{"compound": "adsorbate-free Pt (111) facet", "system": "O atom (in C5MoO5; bonded to C; O-C 1.16 Å; one of 3 alike) of the adsorbed product of the step Mo(CO)6 → Mo(CO)5* + CO*, 0.94 nm⁻² coverage", "method": "r2SCAN ΔSCF on r2SCAN+rVV10 geometries", "remark": "not checked against measurements; the program warned about the relaxation's electronic state; the product may have lower forms", "core-level O 1s binding-energy shift (relative to O bonded to C in gaseous hexacarbonylmolybdenum, after adding the adsorbate-free surface's work function) [eV]": -3.03, "initial-state part of the O 1s shift (relative to O bonded to C in gaseous hexacarbonylmolybdenum, after adding the adsorbate-free surface's work function) [eV]": -0.51, "final-state (screening) part of the O 1s shift (relative to O bonded to C in gaseous hexacarbonylmolybdenum, after adding the adsorbate-free surface's work function) [eV]": -2.52}
{"compound": "α-cristobalite SiO2(101) with 4.9 single silanols per nm²", "system": "O atom (in C6H14O3V; bonded to C and V; one of 2 alike) of the adsorbed product of the step O-H* + VO(OiPr)3 → O-VO(OiPr)2* + iPrOH, coverage 0.61 per nm²", "method": "r2SCAN ΔSCF on r2SCAN+rVV10 geometries", "remark": "not checked against measurements; the product may have lower forms", "core-level O 1s binding-energy shift (relative to O bonded to C and V in gaseous VO(OiPr)3) [eV]": 0.56, "initial-state part of the O 1s shift (relative to O bonded to C and V in gaseous VO(OiPr)3) [eV]": 1.18, "final-state (screening) part of the O 1s shift (relative to O bonded to C and V in gaseous VO(OiPr)3) [eV]": -0.62}
{"compound": "amorphous In-Ga-Zn oxide (In:Ga:Zn = 2:1:1)", "system": "O atom (neighbours Ga at 1.82 Å (which has 4 O), Zn at 2.02 Å (5 O), In at 2.14 Å (6 O); 2.63 Å from the defect) at an O vacancy holding one H (charge -1; as H on metal; the missing O was bonded to 1 In, 1 Ga and 1 Zn; nearest metals Zn at 1.9 Å, In at 2.2 Å, Ga at 2.4 Å, Ga at 3.0 Å and Ga at 3.4 Å)", "method": "r2SCAN ΔSCF", "remark": "not checked against measurements; a learned potential made the glass; metals trap two of the electrons, and in HSE06 such forms are almost never as stable as charge +1; includes a lasting rearrangement of the glass; without the cell's charged background, about 0.2 eV higher per unit of positive charge", "core-level O 1s binding-energy shift (relative to its element's mean in the defect-free film) [eV]": -0.16}
{"compound": "GaInO₄Zn", "space_group": "P2/m, #10", "system": "Mg_Zn-Oᵢ complex, Ga and Zn ordered in rows, charge -2, atom: O with 1 Ga at 1.87 Å, 2 Zn at 1.96 to 2.16 Å, 1 Mg at 2.14 Å and 1 O at 2.39 Å, part of the defect", "method": "HSE06 ΔSCF on r2SCAN geometries", "remark": "such values missed their lab check", "core-level O 1s binding-energy shift (relative to the mean over O's sites in the perfect crystal) [eV]": -2.22}